Compound; Case; Method; Remark; Result
Si0.5Ge0.5(100)-(2×1) surface, each dimer atom capped by one H; etch step (*Ge)(*GeH)(*Si)SiH + HCl(g) → (*Ge)(*GeH)(*Si)SiCl + H2(g) (HCl replacing H), initial first coordination shell of one Si: H, Si, Ge and Ge at 1.49, 2.36, 2.40 and 2.45 Å respectively, in-plane cell area 1.22 nm²; transition-state theory on RPBE//r2SCAN+rVV10; "r2SCAN+rVV10 missed its lab check on barriers; one random arrangement of the alloy"; "log10 of the reaction rate per free site (s⁻¹) from the gas at 1 Torr and 25 °C -22.3; log10 of the reaction rate per free site (s⁻¹) from the gas at 1 Torr and 250 °C -11.3; log10 of the reaction rate per free site (s⁻¹) from the gas at 1 Torr and 600 °C -5.3"
(101) face of α-cristobalite (SiO2) bearing 4.9 single silanols (≡Si–OH) per square nanometre; "reaction O-AlMe2* + NH2 → O-AlMe(CH2)* + NH3 (hydrogen abstraction by a radical; following O-H* + AlMe3 → O-AlMe2* + CH4; the grafted Al is bonded to one O and one OH of the surface), computational cell spanning 1.63 nm^2"; transition-state theory on r2SCAN+rVV10; "not checked against measurements; depends by tenths of an eV on whether the radical is hydrogen-bonded; depends on whether the radical takes a hydrogen bond"; "log10 of the reaction rate per free site (s⁻¹) from the gas phase at 1 Torr and 100 °C 4.9; log10 of the reaction rate per free site (s⁻¹) from the gas phase at 1 Torr and 200 °C 4.4; log10 of the reaction rate per free site (s⁻¹) from the gas phase at 1 Torr and 300 °C 4.1; log10 of the reaction rate per free site (s⁻¹) from the gas phase at 1 Torr and 400 °C 3.9; log10 of the rate constant (s⁻¹) for reaction from the adsorbed state at 100 °C 10.7; log10 of the rate constant (s⁻¹) for reaction from the adsorbed state at 200 °C 10.9"
fluorinated bixbyite In2O3(111) with 3.4 F/nm²; ligand transfer F* + SOCl2 → Cl* + SOFCl, which hands Cl to a top In atom (originally bonded to 3 O and 3 F), in-plane supercell area: 1.78 nm2; transition-state theory on r2SCAN+rVV10; "this method missed its lab check on barriers; a higher saddle may lie on the way; the barrier may be largely the molecule's release from another site; the products lie above the transition state"; "log10 of the reaction rate per free site (s⁻¹) from the gas at 1 Torr and 150 °C -5.0; log10 of the reaction rate per free site (s⁻¹) from the gas at 1 Torr and 250 °C -4.0; log10 of the reaction rate per free site (s⁻¹) from the gas at 1 Torr and 350 °C -3.3; log10 of the rate constant (s⁻¹) from the adsorbed state at 150 °C -3.8; log10 of the rate constant (s⁻¹) from the adsorbed state at 250 °C -0.7; log10 of the rate constant (s⁻¹) from the adsorbed state at 350 °C 1.4"
H-covered Si(001)-(2×1) with unrebonded SB step edges, apart from the reacting sites; reaction SiH2Cl2(g) → SiH2Cl* + Cl* (dissociative adsorption) at two neighbouring atoms of a step's edge (bare Si and bare Si), 4.73 nm² simulation cell; transition-state theory on rev-vdW-DF2//r2SCAN+rVV10; "r2SCAN+rVV10 missed its lab check on barriers; a spin crossing wasn't calculated"; "log10 of the reaction rate per free site in s⁻¹ from the gas at 1 Torr and 400 °C 2.6; log10 of the reaction rate per free site in s⁻¹ from the gas at 1 Torr and 600 °C 2.4; log10 of the reaction rate per free site in s⁻¹ from the gas at 1 Torr and 800 °C 2.2; log10 of the reaction rate per free site in s⁻¹ from the gas at 1 Torr and 1000 °C 2.2; log10 of the rate constant in s⁻¹ from the adsorbed state at 400 °C 11.3; log10 of the rate constant in s⁻¹ from the adsorbed state at 600 °C 11.4"
otherwise clean GaAs(001)-c(4×4)α; "reaction H2(g) + CH3* → H* + CH4(g) (exchange with a surface group; the molecule's H atom bonds to the surface group's C atom, and the rest of the molecule stays on the surface) at a surface Ga atom, a neighbouring As bears H, the dimer is the middle one of its block, 1.28 nm² cell"; transition-state theory on rev-vdW-DF2//r2SCAN+rVV10; not checked against measurements; "log10 of the reaction rate per free site in s⁻¹ from the gas at 1 Torr and 400 °C -9.1; log10 of the reaction rate per free site in s⁻¹ from the gas at 1 Torr and 550 °C -6.6; log10 of the reaction rate per free site in s⁻¹ from the gas at 1 Torr and 700 °C -4.9"
clean Ge(001)-2×1; reaction GeH4(g) → GeH3* + H* (dissociative adsorption) at the two atoms of one dimer (bare Ge and bare Ge), 2.56 nm² cell; transition-state theory on r2SCAN+rVV10; this method missed its lab check on barriers; "log10 of the reaction rate per free site in s⁻¹ from the gas at 1 Torr and 300 °C 0.9; log10 of the reaction rate per free site in s⁻¹ from the gas at 1 Torr and 400 °C 1.2; log10 of the reaction rate per free site in s⁻¹ from the gas at 1 Torr and 500 °C 1.5; log10 of the rate constant in s⁻¹ from the adsorbed state at 300 °C 7.2; log10 of the rate constant in s⁻¹ from the adsorbed state at 400 °C 8.0; log10 of the rate constant in s⁻¹ from the adsorbed state at 500 °C 8.6"
hydrogen-covered Si(001)-(2×1) surface, apart from the reaction site, with one carbon atom directly underneath that site; reaction Ge2H6(g) → GeH3* + GeH3* (dissociative adsorption) at the two atoms of one dimer (bare Si and bare Si), 2.36 nm² simulation cell; transition-state theory on HSE06-D3(BJ)//r2SCAN+rVV10; "r2SCAN+rVV10 missed its lab check on barriers; a lower path may exist"; "log10 of the reaction rate per free site in s⁻¹ from the gas at 1 Torr and 400 °C 1.1; log10 of the reaction rate per free site in s⁻¹ from the gas at 1 Torr and 600 °C 1.2; log10 of the reaction rate per free site in s⁻¹ from the gas at 1 Torr and 800 °C 1.3; log10 of the reaction rate per free site in s⁻¹ from the gas at 1 Torr and 1000 °C 1.4; log10 of the rate constant in s⁻¹ from the adsorbed state at 400 °C 6.8; log10 of the rate constant in s⁻¹ from the adsorbed state at 600 °C 8.0"
H-covered GaN(0001); reaction CH3(g) + H* → CH4(g) (abstraction by a radical) at a surface Ga atom, H on three top atoms in four, 1.05 nm² cell; transition-state theory on RPBE//r2SCAN+rVV10; r2SCAN+rVV10 missed its lab check on barriers; "log10 of the reaction rate per free site in s⁻¹ from the gas at 1 Torr and 700 °C 0.6; log10 of the reaction rate per free site in s⁻¹ from the gas at 1 Torr and 900 °C 1.1; log10 of the reaction rate per free site in s⁻¹ from the gas at 1 Torr and 1100 °C 1.4"
amorphous Si3N4 substrate covered with NH2 at 4.3 per nm² and NH at 4.3 per nm²; etch step (*N)2(*NH)Si(NH2) + H2O(g) → (*N)2(*NH)Si(OH) + NH3(g) (H2O replacing NH2), surface Si with pre-reaction bonds to N of 1.71, 1.71, 1.81 and 1.85 Å, of which the 1.71 Å one breaks, lateral cell area 1.16 nm²; transition-state theory on rev-vdW-DF2//r2SCAN+rVV10; "r2SCAN+rVV10 missed its lab check on barriers; its edge-sharing tetrahedra may be unusually reactive; one patch of a glass that a learned potential made; one site of one small amorphous model; other bonds change too; the surface is metastable, as it has a lower form"; "log10 of the reaction rate per free site in s⁻¹ from the gas phase at 1 Torr and 25 °C -12.8; log10 of the reaction rate per free site in s⁻¹ from the gas phase at 1 Torr and 250 °C -6.6; log10 of the reaction rate per free site in s⁻¹ from the gas phase at 1 Torr and 600 °C -3.2; log10 of the rate constant in s⁻¹ for reaction from the adsorbed state at 25 °C -8.9; log10 of the rate constant in s⁻¹ for reaction from the adsorbed state at 250 °C 0.0; log10 of the rate constant in s⁻¹ for reaction from the adsorbed state at 600 °C 4.6"